r2SCAN meta-GGA gives Cd3HgTe4 in Pm a lowest optical phonon at the zone centre (negative if imaginary) of 20.52 cm⁻¹.
r2SCAN meta-GGA gives Ir3V in Pm-3m a lowest optical phonon at the zone centre (negative if imaginary) of 119.3 cm⁻¹.